Calculated properties

Compound & Symmetry & System & Method & Remark & Substitution energy [eV] \\
\hline
tetragonal CaZrMn$_{4}$Si$_{4}$ & P4/mmm & Hf$_\text{Zr}$ center, 1 of 4 replaced & PBEsol & - & 0.28 \\
tetragonal TiRu$_{2}$NiAl$_{2}$ & P4mm & Ga$_\text{Al}$ center (next to 5 Al, 4 Ni, 4 Ru and 1 Ti), 1 of 8 replaced & HSE06 & - & 0.57 \\
rhombohedral AgCu$_{8}$Se$_{6}$ & R$\bar{3}$ & S$_\text{Se}$ center, 1 of 12 replaced & PBEsol & doubtful: the cells may differ in a second way, such as a distortion that only some of them made, so their differences needn't come from the stated change & -0.12 \\
ZrSnSe4 & Pmn21 & Nb substituting for Zr, 1 in 4 & r2SCAN+D3(BJ) & - & 1.71 \\
triclinic Hg$_{2}$Zn$_{5}$Se$_{2}$Te$_{5}$ & P1 & Bi$_\text{Hg}$ center (next to 4 Te), 1 of 4 replaced & HSE06 & doubtful: it includes the strain energy of another functional's geometry & 1.74 \\
rhombohedral TiSn$_{3}$S$_{7}$Se & R3m & Bi$_\text{Sn}$ center, 1 of 6 replaced & MACE-MPA-0 (machine-learned potential) & - & 0.85 \\
M-YNbO$_{4}$ & - & Ag$_\text{Nb}$ center, 1 of 4 replaced & r2SCAN+rVV10 & - & 13.32 \\
Sb$_{2}$Se$_{3}$ & - & Te$_\text{Se}$ center (site 1 of 2) in a sheet, 1 of 18 replaced & HSE06 & doubtful: it includes the strain energy of another functional's geometry & 0.34 \\
tetragonal ordered ZnS$_{0.5}$Se$_{0.25}$Te$_{0.25}$ & I$\bar{4}$ & Sb$_\text{Se}$ center, 1 of 5 replaced & r2SCAN & - & 2.56 \\
Heusler FeCo2Ge & Fm-3m & Pb substituting for Fe, 1 in 8 & r2SCAN & - & 3.84 \\
rhombohedral CoAuSn$_{6}$ & R$\bar{3}$ & Pd$_\text{Au}$ center, 1 of 4 replaced & PET-OMat-S (machine-learned potential) & - & -0.34 \\
tetragonal V$_{3}$Mo$_{2}$Pd & P4/mmm & Fe$_\text{V}$ center (next to 4 Mo, 4 Pd and 6 V), 1 of 12 replaced & PBEsol & - & 0.33 \\
LaPdGaAl & R3m & Ge substituting for Ga, 1 in 8 & PET-OMAD-S (machine-learned potential) & - & -0.47 \\
hexagonal Ca$_{2}$Ni$_{12}$P$_{7}$ & P$\bar{6}$ & Mg$_\text{Ca}$ center (15-fold site), 1 of 4 replaced & MS-B86bl & doubtful: it includes the strain energy of another functional's geometry & 1.10 \\
ScZrS & P4/nmm & In substituting for Sc, 1 in 8 & PET-OMat-S (machine-learned potential) & - & 2.28 \\
ThSi2-type YSi$_{2}$ & - & Al$_\text{Si}$ center, 1 of 20 replaced & r2SCAN & - & -0.18 \\
trigonal Hf$_{6}$PtGe$_{2}$ & P31m & Au$_\text{Pt}$ center, 1 of 6 replaced & LDA & doubtful: it includes the strain energy of another functional's geometry & 1.26 \\
orthorhombic FeAl$_{6}$ & Cmcm & Na$_\text{Al}$ center (site 2 of 3), 1 of 24 replaced & HSE06 & - & 1.46 \\
tetragonal LaAg$_{3}$Al & I4mm & In$_\text{Al}$ center, 1 of 5 replaced & BEEF-vdW & doubtful: it includes the strain energy of another functional's geometry & 0.28 \\
LaMnGe & P4/nmm & Ga substituting for Ge, 1 in 8 & r2SCAN & - & 0.56 \\
TaSi2 & P3112 & Au substituting for Ta, 1 in 9 & r2SCAN & - & 4.11 \\
hexagonal Ti$_{3}$Rh$_{2}$In$_{3}$ & P$\bar{6}$2m & Nb$_\text{Ti}$ center, 1 of 9 replaced & PBEsol & - & 0.79 \\
Ti5Si3 & P63/mcm & Re substituting for Si, 1 in 12 & r2SCAN+D3(BJ)-ATM & - & 2.52 \\
rhombohedral ZnMn$_{3}$O$_{7}$ & R$\bar{3}$ & Ag$_\text{Zn}$ center, 1 of 4 replaced & r2SCAN & not the ground state & 3.97 \\
A15 V$_{3}$Sn & - & As$_\text{Sn}$ center, 1 of 8 replaced & LDA & doubtful: it includes the strain energy of another functional's geometry & -1.85 \\
Mg5Sc3 & Cmmm & Nb substituting for Sc (14-fold site), 1 in 12 & HSE06 & - & 1.36 \\
Ba2CdPoO6 & Fm-3m & N substituting for O, 1 in 24 & r2SCAN & - & 5.18 \\
cubic Nb$_{6}$WAl & Pm$\bar{3}$ & Cd$_\text{Al}$ center, 1 of 4 replaced & HSE06 & - & 1.65 \\
BaTa2O6 & C2/m & Nb substituting for Ta, 1 in 12 & PBEsol & doubtful: the cell isn't fully relaxed & 0.53 \\
cubic Cr & Pm$\bar{3}$n & Si$_\text{Cr}$ center (14-fold site), 1 of 32 replaced & HSE06 & - & -0.75 \\
monoclinic Ga$_{2}$Al$_{4}$AsSb$_{5}$ & C2 & Ge$_\text{Sb}$ center (site 2 of 5), 1 of 15 replaced & r2SCAN & - & 1.00 \\
Zr2S3Se & - & P substituting for S (site 1 of 3) in a sheet, 1 in 18 & PET-OMAD-S (machine-learned potential) & - & 2.36 \\